When ScInN2 (scandium indium nitride) [#160] is calculated with DFT (LDA) (remark: doubtful: it includes the strain energy of another functional's geometry), the formation energy from the elements is -1.03 eV per atom. When HfTa2C3 (hafnium tantalum carbide) [#139] is calculated with PET-OMAD-S (machine-learned potential), the atomic volume is 11.3 Å3/atom.